Calculated properties

compound; space group; system; method; remark; result
MoC; P6̄m2; Ag impurity, Δμ_i ≤ 0 and vacancy E_f ≥ 0 as the only bounds on the rich limits, no limits from other compounds; RPBE on r2SCAN geometries; "the same calculation in r2SCAN missed its lab check; this route is in doubt"; "Mo-rich equilibrium activation enthalpy of diffusion via V_C, with its most stable site as the zero of energy 6.73 eV; activation energy for C-vacancy-mediated diffusion at equilibrium under C-rich conditions, referenced to the most stable site 7.84 eV"
HfC; Fm3̄m; Al impurity, Δμ_i ≤ 0 and vacancy E_f ≥ 0 as the only bounds on the rich limits, no limits from other compounds; PBEsol on r2SCAN geometries; the same calculation in r2SCAN missed its lab check; "Hf-rich equilibrium activation enthalpy of diffusion via V_C, with its most stable site as the zero of energy 3.14 eV; activation energy for C-vacancy-mediated diffusion at equilibrium under C-rich conditions, referenced to the most stable site 6.79 eV"